First-principles data

compound; space group; theory; remark; orientationally averaged effective hole mass (harmonic average) [m_0]
Tl₃Cu₅O₄; C2; DFT (PBE); doubtful; 1.059